First-principles data

low-density amorphous structure of InGaZnO₄ at 5.53 grams per cubic centimetre, O atom (bonded to 1 In, 1 Ga and 2 Zn; 2.68 Å from the defect) at interstitial H (charge -1; as H on metal; nearest metals Zn at 1.6 Å, In at 2.0 Å, Zn at 3.2 Å, Zn at 3.3 Å and In at 3.7 Å) by r²SCAN (remark: not checked against measurements; a learned potential made the glass; usually not the lowest form at this charge; without the cell's charged background, about 0.2 eV higher per unit of positive charge; with the core hole its sign may differ) -> initial-state O 1s binding-energy shift (relative to its element's mean in the defect-free film) 0.17 eV, initial-state O 1s binding-energy shift (relative to the same atom without the defect) -0.22 eV